Simulation summary

The point defect In_{Ga} in SrGaSi (P-6m2) (sublattice concentration 1/8) was studied in DFT-PBEsol, where its density of states within about 0.4 eV of the Fermi level equals 0.370 states/eV per atom. The point defect Si_{Ge} in Y3NiAl3Ge2 (P31m) (sublattice concentration 1/6) was studied in DFT-HSE06, where its density of states within about 0.4 eV of the Fermi level equals 0.374 states/eV per atom. Within r2SCAN+SOC, the point defect Re_{Ti} in NiAs-type titanium monoselenide (P63/mmc) (sublattice concentration 1/18) is found to have a density of states within about 0.4 eV of the Fermi level of 0.707 states/eV per atom. Mg2Au4AgZn (P4/mmm) was studied in OFR2, where its density of states within about 0.4 eV of the Fermi level equals 0.275 states/eV per atom. Within WC, Ba2Au4AgSi3 (P-4m2) is found to have a density of states within about 0.4 eV of the Fermi level of 0.411 states/eV per atom. Within HISS, TiMo3Ga2C2 (P3m1) is found to have a density of states within about 0.4 eV of the Fermi level of 0.318 states/eV per atom. The point defect Ca_{Mg} (next to 12 Cu, 1 In and 3 Mg) in Mg3Cu8In (P3m1) (sublattice concentration 1/9) was studied in DFT-r2SCAN, where its density of states within about 0.4 eV of the Fermi level equals 0.357 states/eV per atom. The point defect Sn_{Sb} in Heusler MgPd2Sb (sublattice concentration 1/8) was studied in HLE17, where its density of states within about 0.4 eV of the Fermi level equals 0.295 states/eV per atom. Within MS-B86bl, the point defect Sn_{Sb} (site 1 of 3) in Ba2AgZn3Sb4 (P-4m2) (25% Sn substitution) is found to have a density of states within about 0.4 eV of the Fermi level of 0.234 states/eV per atom. A neutral Mg vacancy (next to 10 Mg and 2 Nb) in Mg14NbCu (P-6m2) (48-atom cell) was studied in DFT-PBEsol, where its density of states within about 0.4 eV of the Fermi level equals 0.486 states/eV per atom. Sn substituting for Pt in 1T-PtSe2 (P-3m1) (1 in 9) was studied in r2SCAN+rVV10, where its density of states within about 0.4 eV of the Fermi level equals 0.111 states/eV per atom. The point defect Sb_{Sn} in Ti3Sn (Pm-3n) (sublattice concentration 1/8) was studied in MS-B86bl, where its density of states within about 0.4 eV of the Fermi level equals 1.444 states/eV per atom. Within DFT-HSE06, a neutral Zr-on-Ti antisite (site 5 of 5) in Zr2Ti6Si7Ge (Cm) (32-atom cell) is found to have a density of states within about 0.4 eV of the Fermi level of 0.260 states/eV per atom. Within BLYP, the point defect Hg_{Al} (next to 5 Al, 2 Rh and 2 Ti) in Ti2RhCuAl8 (P4/mmm) (sublattice concentration 1/16) is found to have a density of states within about 0.4 eV of the Fermi level of 0.525 states/eV per atom. A neutral Cu vacancy (site 3 of 4) in Au5Cu7 (C2/m) (36-atom cell) was studied in DFT (LDA), where its density of states within about 0.4 eV of the Fermi level equals 0.292 states/eV per atom. A neutral Fe vacancy in FePdNi (I4mm) (27-atom cell) was studied in DFT-PBEsol, where its density of states within about 0.4 eV of the Fermi level equals 0.941 states/eV per atom, its spin polarisation near the Fermi level equals -49.96 %, its net spin moment of the cell equals 31.29 μB and its largest spin moment on one atom equals 2.945 μB. Within BEEF-vdW, Sr2TiTaO6 (Fm-3m) is found to have a density of states within about 0.4 eV of the Fermi level of 0.234 states/eV per atom. The point defect Mn_{Fe} in iron monoboride (Cmcm) (sublattice concentration 1/12) was studied in DFT-PBEsol, where its density of states within about 0.4 eV of the Fermi level equals 0.729 states/eV per atom, its spin polarisation near the Fermi level equals -46.50 %, its net spin moment of the cell equals 14.27 μB and its largest spin moment on one atom equals 1.688 μB. Within DFT-r2SCAN, the neutral point defect V_{Cu} in NbCo4Cu (F-43m) (24-atom supercell) is found to have a density of states within about 0.4 eV of the Fermi level of 0.959 states/eV per atom, a spin polarisation near the Fermi level of -50.61 % and a largest spin moment on one atom of 1.698 μB. Within DFT-r2SCAN, IrRh3Co4Al8 (P4/mmm) (remark: doubtful) is found to have a density of states within about 0.4 eV of the Fermi level of 0.232 states/eV per atom, a spin polarisation near the Fermi level of 29.85 %, a largest spin moment on one atom of 0.901 μB and an energy of mixing from RhCoAl2 and IrCoAl2 in the P4/mmm structure of 2.324 meV/atom. Within HSE12, SrZrCu10 (Pmmm) is found to have a density of states within about 0.4 eV of the Fermi level of 0.366 states/eV per atom. The neutral point defect Zr_{Cr} in C15 ZrCr2 (24-atom supercell) was studied in DFT-r2SCAN, where its density of states within about 0.4 eV of the Fermi level equals 0.849 states/eV per atom. Pt2Si3 (P63/mmc) was studied in TASK, where its density of states within about 0.4 eV of the Fermi level equals 0.224 states/eV per atom. ZrRhAl2 (P4/mmm) was studied in MS0, where its density of states within about 0.4 eV of the Fermi level equals 0.521 states/eV per atom.